DFT results

| crystal | space group | system | theory | surface energy per unit area [J m-2] |
|---|---|---|---|---|
| (010)-oriented MnFe3Co2 surface | Cmmm | 11.9 Å slab | PBEsol | 2.8 |
| (11-20)-oriented CuAl3 surface | R-3m | 5.6 Å slab | MACE-MPA-0 (machine-learned potential) | 1.0 |